Computed values

1. Ni4Cu3Al (I4/mmm), (1 0 0) slab, film thickness 5.4 Å: PBEsol calculated band gap 0.00 eV
2. In4Al2P3As3 (Cm): HSE12s+SOC calculated band gap 1.27 eV
3. Nb2SiSTe (P3m1): rev-vdW-DF2 calculated band gap 0.00 eV
4. GeSi5 (Pmn21), (100) surface, 7.7 Å film, hydrogen-capped: HSE06 calculated band gap 1.82 eV